According to r²SCAN+rVV10, RbPbI3 [Cmcm] has a hole mass in the heaviest direction of 0.89 mₑ, a holes' distance to the next band at their edge of 0.42 eV, an electrons' least distance to the next band, among the states near their edge of 0.00 eV and a holes' least distance to the next band, among the states near their edge of 0.30 eV.
At the r²SCAN+D4 level, yttrium oxide bromide (YOBr) [C2/m, #12] (remark: or more) shows a hole mass in the heaviest direction of 50 mₑ.